Task: estimate the rev-vdW-DF2//r2SCAN+rVV10 result for the reaction MoCl5 → MoCl4* + Cl* at a full inhibitor layer of benzotriazole (bound by benzotriazole → C6H4N3* + ½ H2; 5.0 per nm²) on clean TiN (100) facet (1.78 nm² cell) (remark: not checked against measurements; from a constrained structure, not a true saddle).
Answer: transition-state level, with the zero of energy at the separated reactants 3.89 eV and E$_{TS}$(inhibited) − E$_{TS}$(uninhibited), each at its best site 8.72 eV

Q: What does rev-vdW-DF2//r2SCAN+rVV10 give for the reaction [C6H5N]H* + RuCp2 → [C6H5N]Ru(C5H5)* + CpH (RuCp2 = bis(cyclopentadienyl)ruthenium) at a full inhibitor layer of aniline (bound by aniline → C6H6N* + ½ H2; 1.9 per nm²) on clean Ru(0001) surface (1.57 nm² cell) (remark: not checked against measurements)?
A: The transition-state level, with the zero of energy at the separated reactants is 1.73 eV, the ΔE‡ (from the adsorbed state) is 2.49 eV, the reaction energy from the separated reactants to the adsorbed products is 1.01 eV and the overall reaction energy, separated reactants to separated products is -0.06 eV.

Q: What does rev-vdW-DF2 on r2SCAN+rVV10 geometries give for the reaction Si-O + HCl → Si-Cl + H-O of one molecule with one Si-O bond in Si$_{36}$F$_8$O$_{68}$ model of FSG (SiOF) containing 7 atom % F (at one 1.62 Å bond picked for a low product, with the attacked Si bonded to 1 F and 3 O, and the leaving O to 2 Si at an angle of 135° to the bond) (remark: barely checked against measurements; the glass is a bond-switching model; probably about 0.2 eV too low, to judge by coupled cluster on molecules)?
A: The relative TS energy ΔE$_{TS}$ (w.r.t. the gas-phase reactant and guest-free glass) is 1.16 eV and the barrier height from the molecule's lowest-energy configuration adjacent to the bond is 1.52 eV.

Task: estimate the r2SCAN+rVV10 result for the reaction GeCl4 → GeCl3* + Cl* on amorphous Al2O3 with 7.2 OH per nm² (1.11 nm² cell) (remark: this method missed its lab check on barriers; a lower path may exist; one patch of a glass that a learned potential made; the saddle may be that of another motion; the slab has a lower form).
Answer: transition-state level, with the zero of energy at the separated reactants -0.07 eV

Task: estimate the HSE06-D3(BJ)//r2SCAN+rVV10 result for the reaction O-H* + HfCpCl3 → O-Hf(C5H5)Cl2* + HCl (HfCpCl3 = trichloro(cyclopentadienyl)hafnium) on hydroxylated m-ZrO$_2$($\bar{1}$11) with 4.5 bridging OH/nm² (1.33 nm² cell) (remark: r2SCAN+rVV10 missed its lab check on barriers; a higher saddle may lie on the way; an unconfirmed saddle).
Answer: transition-state level, with the zero of energy at the separated reactants -1.68 eV

Q: What does PBE0-D3(BJ) on r2SCAN+rVV10 geometries give for the reaction Si-CH3 + NH3 → Si-NH2 + CH4 of one molecule with one Si-CH3 bond in organosilicate glass (SiCOH) with two methyl groups to three Si (modelled as Si27C18O45H54) (at one 1.83 Å bond picked for a low transition state, with the attacked Si bonded to 3 O and 1 C, and the leaving C to 3 H and 1 Si at angles of 110°, 110° and 113° to the bond) (remark: barely checked against measurements; the glass is a bond-switching model; probably about 0.2 eV too low, to judge by coupled cluster on molecules)?
A: The relative TS energy ΔE$_{TS}$ (w.r.t. the gas-phase reactant and guest-free glass) is 1.87 eV and the barrier height from the molecule's lowest-energy configuration adjacent to the bond is 1.52 eV.

Q: What does r2SCAN+rVV10 give for the reaction MoCl5 → MoCl4* + Cl* at a full inhibitor layer of (dimethylamino)trimethylsilane (bound by SiMe3(NMe2) + H* → SiC3H9* + C2H7N; 2.5 per nm²), less one molecule per cell, on amorphous HfO$_2$ with 6.7×10¹⁴ OH/cm² (1.19 nm² cell) (remark: not checked against measurements; one patch of a glass that a learned potential made)?
A: The transition-state level, with the zero of energy at the separated reactants is -0.48 eV, the ΔE‡ (from the adsorbed state) is 1.76 eV, the E$_{TS}$(inhibited) − E$_{TS}$(uninhibited), each at its best site is 2.10 eV and the reaction energy from the separated reactants to the adsorbed products is -1.08 eV.

Q: What does rev-vdW-DF2//r2SCAN+rVV10 give for the ligand transfer F* + BCl3 → Cl* + BFCl2, which hands Cl to a top Sc atom (originally bonded to 5 F) on fivefold-coordinated site on ScF$_3$(100) (1.62 nm² cell) (remark: r2SCAN+rVV10 missed its lab check on barriers; a higher saddle may lie on the way; a lower path may exist; the saddle covers only a later part of the step)?
A: The relative energy of the transition state, with the separated reactants as zero is -0.69 eV.

Q: What does optB88-vdW//r2SCAN+rVV10 give for the reaction Hf(OiPr)4 → C12H27HfO4* + H* (by C-H scission; Hf(OiPr)4 = tetraisopropoxohafnium) on bare C54-TiSi2(001) (1.57 nm² cell) (remark: r2SCAN+rVV10 missed its lab check on barriers; the slab has a lower form)?
A: The transition-state level, with the zero of energy at the separated reactants is -2.96 eV.

Task: estimate the rev-vdW-DF2 on r2SCAN+rVV10 geometries result for the reaction Si-H + NH3 → Si-NH2 + H2 of one molecule with one Si-H bond in a-SiCN:H (39 at.% H, Si$_{36}$N$_{22}$C$_{28}$H$_{54}$) (at one 1.49 Å bond picked for a low product, with the attacked Si bonded to 1 H, 2 N and 1 C, and the leaving H to 1 Si) (remark: barely checked against measurements; the glass is a bond-switching model; other bonds change too; probably about 0.2 eV too low, to judge by coupled cluster on molecules).
Answer: relative TS energy ΔE$_{TS}$ (w.r.t. the gas-phase reactant and guest-free glass) 1.18 eV and barrier height from the molecule's lowest-energy configuration adjacent to the bond 1.42 eV

Task: estimate the r2SCAN on r2SCAN+rVV10 geometries result for the reaction Si-N + H2O → Si-OH + H-N of one molecule with one Si-N bond in amorphous Si2N2O (at one 1.88 Å bond picked for a low transition state, with the attacked Si bonded to 4 N, and the leaving N to 3 Si at angles of 89° and 156° to the bond) (remark: barely checked against measurements; a learned potential made the glass; other bonds change too; probably about 0.2 eV too low, to judge by coupled cluster on molecules).
Answer: relative TS energy ΔE$_{TS}$ (w.r.t. the gas-phase reactant and guest-free glass) 0.25 eV and barrier height from the molecule's lowest-energy configuration adjacent to the bond 0.11 eV

Task: estimate the rev-vdW-DF2 on r2SCAN+rVV10 geometries result for the reaction Si-N + HF → Si-F + H-N of one molecule with one Si-N bond in Si$_3$N$_4$ glass (lowest found in a search over such bonds) (remark: barely checked against measurements; a learned potential made the glass; probably about 0.2 eV too low, to judge by coupled cluster on molecules; the molecule may have easier ways to react; the attacked bond doesn't fully break).
Answer: relative TS energy ΔE$_{TS}$ (w.r.t. the gas-phase reactant and guest-free glass) -0.23 eV

Q: What does rev-vdW-DF2//r2SCAN+rVV10 give for the reaction HfCl4 → HfCl3* + Cl* at a full inhibitor layer of (dimethylamino)trimethylsilane (bound by SiMe3(NMe2) → SiC5H14N* + ½ H2; 2.0 per nm²), less one molecule per cell, on clean Co(0001) surface (1.47 nm² cell) (remark: not checked against measurements; from a constrained structure, not a true saddle)?
A: The transition-state level, with the zero of energy at the separated reactants is -2.14 eV, the ΔE‡ (from the adsorbed state) is 0.12 eV and the E$_{TS}$(inhibited) − E$_{TS}$(uninhibited), each at its best site is -0.40 eV.

Task: estimate the rev-vdW-DF2//r2SCAN+rVV10 result for the reaction Hf(MeCp)2Me(OMe) → Hf(MeCp)2(OMe)* + Me* (Hf(MeCp)2Me(OMe) = methoxo(methyl)bis(methylcyclopentadienyl)hafnium) at a full inhibitor layer of pyridine (bound by pyridine → C5H4N* + ½ H2; 4.7 per nm²) on clean W(110) surface (1.48 nm² cell) (remark: not checked against measurements; from a constrained structure, not a true saddle).
Answer: transition-state level, with the zero of energy at the separated reactants 4.25 eV, ΔE‡ (from the adsorbed state) 4.85 eV and E$_{TS}$(inhibited) − E$_{TS}$(uninhibited), each at its best site 6.79 eV

Q: What does r2SCAN+rVV10 give for the reaction MoCp2H2 → MoH(C5H5)2* + H* (MoCp2H2 = bis(cyclopentadienyl)dihydridomolybdenum) at a full inhibitor layer of bis(dimethylamino)dimethylsilane (bound by SiMe2(NMe2)2 → SiC6H17N2* + ½ H2; 2.0 per nm²) on clean Mo(110) surface (1.54 nm² cell) (remark: not checked against measurements; from a constrained structure, not a true saddle; the inhibitors move aside, over an unknown barrier; the top may be a constrained point on the way into the layer)?
A: The transition-state level, with the zero of energy at the separated reactants is 0.72 eV and the E$_{TS}$(inhibited) − E$_{TS}$(uninhibited), each at its best site is 4.00 eV.

Task: estimate the r2SCAN+rVV10 result for the etch step *InF4 + *O + HF(g) + HF(g) → *InF4-F + *O-H + HF(g) (HF splitting its H-F bond over InF4 and O, with a second HF as the proton's relay) on fluorine-terminated bixbyite-type In$_2$O$_3$(111) with a F surface density of 10.1 nm⁻² (1.78 nm² cell) (remark: not checked against measurements; a barrierless path may exist; a higher saddle may lie on the way; the saddle covers only a later part of the step; the saddle may be that of another motion; the surface has many forms, and lower ones may exist).
Answer: relative energy of the transition state, with the separated reactants as zero -1.57 eV

Q: What does PBE0-D3(BJ) on r2SCAN+rVV10 geometries give for the reaction P-O + HCl → P-Cl + H-O of one molecule with one P-O bond in PSG with a 1:8 P:Si atomic ratio (modeled as Si$_{32}$P$_4$O$_{74}$) (at one 1.58 Å bond picked for a low product, with the attacked P bonded to 4 O, and the leaving O to 1 P and 1 Si at an angle of 143° to the bond) (remark: barely checked against measurements; the glass is a bond-switching model; probably about 0.2 eV too low, to judge by coupled cluster on molecules)?
A: The relative TS energy ΔE$_{TS}$ (w.r.t. the gas-phase reactant and guest-free glass) is 2.75 eV and the barrier height from the molecule's lowest-energy configuration adjacent to the bond is 2.83 eV.

Q: What does r2SCAN+rVV10 give for the reaction O-[C3H9Si]* + Ru(EtCp)2 → O-Ru(EtCp)* + [C3H9Si]EtCp (Ru(EtCp)2 = bis(ethylcyclopentadienyl)ruthenium) at a full inhibitor layer of (dimethylamino)trimethylsilane (bound by SiMe3(NMe2) + H* → SiC3H9* + C2H7N; 2.8 per nm²), less one molecule per cell, on amorphous SiO2 with 4.1 OH per nm² (1.45 nm² cell) (remark: not checked against measurements; a higher saddle may lie on the way; from a constrained structure, not a true saddle; one patch of a glass that a learned potential made; the slab has a lower form)?
A: The transition-state level, with the zero of energy at the separated reactants is 3.09 eV and the ΔE‡ (from the adsorbed state) is 3.85 eV.

Task: estimate the r2SCAN+rVV10 result for the reaction O-H* + Ru(EtCp)2 → O-Ru(EtCp)* + EtCpH (Ru(EtCp)2 = bis(ethylcyclopentadienyl)ruthenium) at a full inhibitor layer of trimethoxy(propyl)silane (bound by Si(nPr)(OMe)3 + H* → SiC5H13O2* + CH4O; 2.0 per nm²), less one molecule per cell, on amorphous TiO$_2$ with 4.1×10¹⁴ OH/cm² (1.46 nm² cell) (remark: not checked against measurements; one patch of a glass that a learned potential made).
Answer: transition-state level, with the zero of energy at the separated reactants 0.93 eV, ΔE‡ (from the adsorbed state) 1.87 eV, E$_{TS}$(inhibited) − E$_{TS}$(uninhibited), each at its best site 0.52 eV, reaction energy from the separated reactants to the adsorbed products -0.08 eV and overall reaction energy, separated reactants to separated products 1.68 eV

Q: What does r2SCAN on r2SCAN+rVV10 geometries give for the reaction Nb-O + H2O → Nb-OH + H-O of one molecule with one Nb-O bond in Nb$_2$O$_5$ glass (mean over 3 typical bonds) (remark: barely checked against measurements; a learned potential made the glass; probably about 0.2 eV too low, to judge by coupled cluster on molecules; the search is unsure in glasses with a metal; at some sites the attacked bond doesn't fully break)?
A: The relative TS energy ΔE$_{TS}$ (w.r.t. the gas-phase reactant and guest-free glass) is 0.75 eV.

Q: What does rev-vdW-DF2 on r2SCAN+rVV10 geometries give for the reaction Si-Si + H2O → Si-OH + H-Si of one molecule with one Si-Si bond in hydrogenated amorphous Si network (H$_{12}$Si$_{108}$) in which 10% of the atoms are H (at one 2.34 Å bond picked as typical, with the attacked Si bonded to 4 Si, and the leaving Si to 4 Si at angles of 106°, 106° and 109° to the bond) (remark: barely checked against measurements; a learned potential made the glass; other bonds change too; some cells of the glass have a lower form; probably about 0.2 eV too low, to judge by coupled cluster on molecules; the highest of 2 saddles; a higher saddle may lie on the way)?
A: The relative TS energy ΔE$_{TS}$ (w.r.t. the gas-phase reactant and guest-free glass) is 1.85 eV.

Q: What does r2SCAN+rVV10 give for the reaction Si-O + HF → Si-F + H-O of one molecule with one Si-O bond in Hf$_2$Si$_2$O$_5$N$_2$ glass (at one 1.59 Å bond picked as typical, with the attacked Si bonded to 2 O and 2 N, and the leaving O to 1 Si and 1 Hf at an angle of 171° to the bond) (remark: barely checked against measurements; a learned potential made the glass; other bonds change too; probably about 0.2 eV too low, to judge by coupled cluster on molecules; the search is unsure in glasses with a metal; the attacked bond doesn't fully break)?
A: The relative TS energy ΔE$_{TS}$ (w.r.t. the gas-phase reactant and guest-free glass) is 0.54 eV.

Task: estimate the r2SCAN+rVV10 result for the reaction Si-O + H2 → Si-H + H-O of one molecule with one Si-O bond in organosilicate glass (SiCOH) with one methyl group to each Si (modelled as Si22C22O33H66) (at one 1.63 Å bond picked for a low product, with the attacked Si bonded to 3 O and 1 C, and the leaving O to 2 Si at an angle of 135° to the bond) (remark: barely checked against measurements; the glass is a bond-switching model; probably about 0.2 eV too low, to judge by coupled cluster on molecules).
Answer: relative TS energy ΔE$_{TS}$ (w.r.t. the gas-phase reactant and guest-free glass) 2.52 eV and barrier height from the molecule's lowest-energy configuration adjacent to the bond 2.27 eV

Task: estimate the ωB97M-V//r2SCAN+rVV10 result for the reaction [C2H5O]* + HfCl4 → Cl* + [C2H5O]HfCl3 at a full inhibitor layer of ethanol (bound by EtOH + OH* → C2H5O* + H2O; 4.7 per nm²) on amorphous Ta$_2$O$_5$ with 4.7×10¹⁴ OH/cm² (1.27 nm² cell) (remark: not checked against measurements; from a constrained structure, not a true saddle; one patch of a glass that a learned potential made; the products lie above the transition state; the slab has a lower form; the top may be a constrained point on the way into the layer).
Answer: transition-state level, with the zero of energy at the separated reactants -0.43 eV

Q: What does r2SCAN on r2SCAN+rVV10 geometries give for the reaction Si-OH + H2 → Si-H + H2O of one molecule with one Si-OH bond in amorphous SiO2 with one OH group to six Si (modelled as Si36O75H6) (at one 1.62 Å bond picked as typical, with the attacked Si bonded to 4 O, and the leaving O to 1 H and 1 Si at an angle of 124° to the bond) (remark: barely checked against measurements; the glass is a bond-switching model; probably about 0.2 eV too low, to judge by coupled cluster on molecules)?
A: The relative TS energy ΔE$_{TS}$ (w.r.t. the gas-phase reactant and guest-free glass) is 2.37 eV and the barrier height from the molecule's lowest-energy configuration adjacent to the bond is 2.25 eV.

Task: estimate the optB88-vdW//r2SCAN+rVV10 result for the reaction [C6H4N3]* + Ru(tmm)(CO)3 → [C6H4N3]Ru(tmm)(CO)2* + CO (Ru(tmm)(CO)3 = tricarbonyl(trimethylenemethane)ruthenium) at a full inhibitor layer of benzotriazole (bound by benzotriazole → C6H4N3* + ½ H2; 4.7 per nm²) on clean Cu(111) surface (1.48 nm² cell) (remark: not checked against measurements; from a constrained structure, not a true saddle).
Answer: transition-state level, with the zero of energy at the separated reactants 3.54 eV and ΔE‡ (from the adsorbed state) 4.10 eV

Task: estimate the PBE0-D3(BJ) on r2SCAN+rVV10 geometries result for the reaction Si-N + NH3 → Si-NH2 + H-N of one molecule with one Si-N bond in hydrogenated amorphous silicon nitride (SiN:H) with 20% H (modelled as Si44N62H26) (mean over 3 typical bonds) (remark: barely checked against measurements; the glass is a bond-switching model; probably about 0.2 eV too low, to judge by coupled cluster on molecules; at some sites the attacked bond doesn't fully break).
Answer: relative TS energy ΔE$_{TS}$ (w.r.t. the gas-phase reactant and guest-free glass) 3.18 eV and barrier height from the molecule's lowest-energy configuration adjacent to the bond 3.09 eV

Task: estimate the r2SCAN+rVV10 result for the reaction B-C + H2O → B-OH + H-C of one molecule with one B-C bond in amorphous SiBCN with 8% H (modelled as Si28B24N54C8H10) (mean over 3 typical bonds) (remark: barely checked against measurements; the glass is a bond-switching model; this glass's gap and easiest reactions may be those of defects; probably about 0.2 eV too low, to judge by coupled cluster on molecules; many such bonds gave no path; at some sites a higher saddle may lie on the way).
Answer: relative TS energy ΔE$_{TS}$ (w.r.t. the gas-phase reactant and guest-free glass) 1.12 eV and barrier height from the molecule's lowest-energy configuration adjacent to the bond 1.76 eV

Q: What does HSE06-D3(BJ)//r2SCAN+rVV10 give for the reaction [C5H7O2]* + Ru(tmm)(CO)3 → [C5H7O2]Ru(tmm)(CO)2* + CO (Ru(tmm)(CO)3 = tricarbonyl(trimethylenemethane)ruthenium) at a full inhibitor layer of acetylacetone (enol) (bound by Hacac + OH* → C5H7O2* + H2O; 2.8 per nm²) on Cu$_2$O(100) surface bearing 5.6 bridging OH groups per nm², representing the native oxide of copper (1.43 nm² cell) (remark: not checked against measurements; an unconfirmed saddle)?
A: The transition-state level, with the zero of energy at the separated reactants is 1.81 eV and the ΔE‡ (from the adsorbed state) is 2.25 eV.

Q: What does rev-vdW-DF2//r2SCAN+rVV10 give for the reaction MoCl5 → MoCl4* + Cl* at a full inhibitor layer of bis(dimethylamino)dimethylsilane (bound by SiMe2(NMe2)2 → SiC6H17N2* + ½ H2; 1.2 per nm²) on clean Pt(111) surface (1.67 nm² cell) (remark: not checked against measurements; its electronic state is in doubt)?
A: The transition-state level, with the zero of energy at the separated reactants is -2.87 eV, the ΔE‡ (from the adsorbed state) is 0.16 eV and the E$_{TS}$(inhibited) − E$_{TS}$(uninhibited), each at its best site is -0.51 eV.

Q: What does HSE06-D3(BJ)//r2SCAN+rVV10 give for the reaction O-H* + Hf(NMe2)4 → O-Hf(NMe2)3* + HNMe2 (Hf(NMe2)4 = tetrakis(dimethylamido)hafnium) at a full inhibitor layer of butanethiol (bound by BuSH + OH* → C4H9S* + H2O; 5.7 per nm²), less one molecule per cell, on w-CoO(0001) with a bridging OH density of 5.7 × 10¹⁴ cm⁻² (Co native oxide model) (1.40 nm² cell) (remark: not checked against measurements; from a constrained structure, not a true saddle)?
A: The transition-state level, with the zero of energy at the separated reactants is 3.17 eV and the ΔE‡ (from the adsorbed state) is 3.75 eV.

Q: What does HSE06-D3(BJ)//r2SCAN+rVV10 give for the reaction O-H* + Ru(PhEt)(Et-chd) → O-Ru(Et-chd)(PhEt·H)* (Ru(PhEt)(Et-chd) = (1-ethyl-1,4-cyclohexadiene)(ethylbenzene)ruthenium) on amorphous WO3 with 4.1 OH per nm² (a model of tungsten's native oxide) (1.46 nm² cell) (remark: r2SCAN+rVV10 missed its lab check on barriers; a lower path may exist; its electronic state is in doubt; one patch of a glass that a learned potential made)?
A: The transition-state level, with the zero of energy at the separated reactants is -0.58 eV.